Computed values

| Crystal | Functional | Internal Ni-N bond length of the adsorbate [angstrom] |
|---|---|---|
| Ni(CH3NC(CH3)NCH2) adsorbed on Ni/Si-terminated NiSi(010) (axes b < a < c) | rev-vdW-DF2 | 1.91 |